Calculated properties

Formula  Case  Method  Remark  Result
β-Si3N4(0001) with 6.0 NH2 and 6.0 NH per nm²  etch step (*N)2(*NH)Si(SH) + HF(g) + H2O(g) → (*N)2(*NH)SiF + H2O(g) + H2S(g) (HF replacing SH, with H2O as the proton's relay), 1.50 nm² cell  HSE06-D3(BJ)//r2SCAN+rVV10 with a ωB97M-V cluster correction  not checked against measurements  coadsorption energy E_coads of both reactant molecules (negative = bound) -1.33 eV
amorphous SiO2 bearing 2.1 trimethylsiloxy groups and 2.1 OH groups per nm²  etch step (*O)3Si(OH) + HF(g) + H2O(g) → (*O)2SiF(OH) + *OH + H2O(g) (HF breaking the Si-O back bond, with H2O as the proton's relay), initial d(Si-O) = 1.60, 1.61, 1.62, 1.65 Å at the reacting Si, 1.61 Å bond broken, cell area 1.45 nm²  RPBE//r2SCAN+rVV10  not checked against measurements; one patch of a glass that a learned potential made; one site of one small amorphous model  coadsorption energy E_coads of both reactant molecules (negative = bound) -0.57 eV; ΣE(isolated products) − ΣE(isolated reactants) 1.38 eV; ΔE on going from isolated reactants to isolated products at the preferred site among those tested -0.65 eV